When a H(i)-Zn(Sn) pair in rutile tin dioxide (P4_2/mnm) (charge state 0, total spin 1/2, approximate point group C1) is calculated with hybrid DFT (HSE06), the net spin magnetization summed over all H sites is 0.00 electrons, the net spin magnetization summed over all O sites is 1.02 electrons, the net spin magnetization summed over all Sn sites is -0.01 electrons and the net spin magnetization summed over all Zn sites is 0.00 electrons.
We ran DD-r²SCAN on a Zn(Si)-S(Si) pair in silicon (total magnetic moment 1 μB for q = +1 and 0 μB for q = 0) (remark: such values missed their lab check) and found that its vertical emission energy for radiative electron capture at charge state +1 is 1.00 eV and its vertical photoionization energy for hole emission from charge state +1 is 0.15 eV.
We ran hybrid DFT (HSE06) on interstitial N near the interface of SiO2 on Si(001) (model 2) (1.3 Å into the Si from interface 1, bonded to 3 Si at charge +1, bonded to 3 Si at charge -1, Fermi level at the VBM of Si, against N2 molecules) (remark: one site in one model; includes a wider rearrangement of the stack; the defect moves or rebonds away from this site; not checked against measurements) and found that its E^f (q = 0) is 0.02 eV and its E^f (q = -1) is 0.83 eV.
We ran rev-vdW-DF2 on a SnSSe (Se-Sn-S from the bottom) on SnS2 bilayer with the top layer displaced halfway from the AbC AcB toward the AbC BaC stacking (bottom-up stacking notation, uppercase anions, strained into a commensurate 1×1 cell) (remark: not checked against measurements; sensitive to the choice of valence shells) and found that its total energy relative to the AbC AcB stacking is 21.39 meV per unit cell and its vdW gap d_vdW (atomic plane to atomic plane) is 3.123 angstrom.
We ran HSE06 ΔSCF on an O atom (bonded to 1 Si at 1.66 Å and 2 Ga at 1.93 to 2.02 Å; 2.9 Å from the defect's centre; 0.6 Å into the amorphous SiO2 from the interface at the Ga face (0001) of GaN) at an N vacancy with added F (charge +2; 1.4 Å into the GaN from the interface at the Ga face (0001) of GaN) in a stack of GaN with SiO2 films on its polar faces (remark: atoms' shifts narrowly missed their lab check; one small model of the interface) and found that its O 1s binding energy shift with respect to the same atom without the defect is 1.44 eV.
When Ni(cyclo[C(CHCH3)CHCHCHCH])(EtCp) adsorbed on Al-terminated Ni2Al3(10-11) is calculated with rev-vdW-DF2 (remark: this method missed its lab check; some starts fell apart, so it may be short-lived), the formation energy relative to Ni(s), CH4(g) and H2(g) is 10.88 eV.
When a Mo atom (in MoO2; bonded to 2 O, and to 3 O of the surface) of the adsorbed product of the step O-H* + O-MoO2Cl* → (O)2MoO2* + HCl (earlier: MoO2Cl2 binds at O-H and loses Cl as HCl) on hydroxylated m-HfO2(001) at a bridging OH coverage of 7.6 nm⁻² (adsorbed at an areal density of 0.95/nm²) is calculated with r²SCAN ΔSCF on r²SCAN+rVV10 geometries (remark: its lab check passed, but had no case like this; its calibration, in a metal, may not carry over; the product may have lower forms; less sure, as electrons probably drifted into a level that the hole pulls down; functionals disagree widely; less sure for a transition metal in a compound), the Mo 3d5/2 binding energy (referenced to the vacuum level of the adsorbate-free surface, calibrated to one measured line) is 237.46 eV.
When the point defect As(Zn) in zinc blende ZnS (F-43m) is calculated with hybrid DFT (HSE06), the ZPL position for hole capture by a center of charge 0 is 2.00 eV, the relaxation energy E_rel (hole capture, initial charge 0) is 0.88 eV, the mean phonon energy of the q → q + 1 hole-capture transition with q = 0 is 19 meV, the lower bound to the Huang-Rhys S factor for hole capture at a centre in charge state 0 is 45.7, the classical barrier for nonradiative hole capture in charge state 0 is 0.36 eV and the PL peak position for radiative hole capture by the 0 charge state is 1.12 eV.
We ran PBEsol + Landauer transport on the hcp Ti(0001) / Al-terminated θ-CuAl2(110) junction (bottom-up, matched 3:1 in-plane cells, ≤ 3% lattice strain, aligned close-packed directions) (remark: the same calculation in r2SCAN missed its lab check on sharp joins of pure metals; an idealized interface; a layer is distorted or partly rebuilt; may not be converged; its magnetic state is unsure) and found that its spin-up channel area-specific resistance is 11.7 fΩ m² and its spin-resolved specific resistance (spin down) is 11.6 fΩ m².
We ran DD-PBE0 on HSE06 geometries on a V(Ge)-Ga(Ge) pair in germanium (at the measured lattice, charge -2, spin 1/2, about Cs symmetry, nucleus: Ge with 4 Ge at 2.45 to 2.51 Å, 4.47 Å from the atom with the most spin, mean of 2 alike) (remark: probably depends on the cell's size; sensitive to the k-mesh; the isotropic part lacks core polarization) and found that its isotropic ⁷³Ge hyperfine constant is -3.89 MHz and its ⁷³Ge dipolar hyperfine constant T (A∥ = a_iso + 2T) is -0.76 MHz.
We ran ωB97M-V//ωB97X-D3(BJ) on the gas-phase dissociation SiEt(NMe2)⁺ → SiEt + NMe2⁺ (rearranged) (remark: not checked against measurements) and found that its dissociation energy D_0 is 2.30 eV.
We ran PW6B95-D3(BJ)//ωB97X-D3(BJ) on the gas-phase proton-transfer reaction MoOCl3 + N2H4 → MoO(NH2NH)Cl2 + HCl (remark: the same calculation in ωB97M-V missed its lab check on transition metals' reaction enthalpies) and found that its ΔH_rxn at 298 K is -26.0 kJ/mol.